DFT results

We ran SCAN on AuAg2Sn2 (Pmma) (on the lattice of AuCo2Sn2) and found that its average DOS within approximately ±0.2 eV of the Fermi level is 0.308 states/eV per atom. When HfRuGe (P-6m2) is calculated with DFT-PBEsol, the lowest zone-center optical phonon frequency (negative if imaginary) is 85.75 cm-1.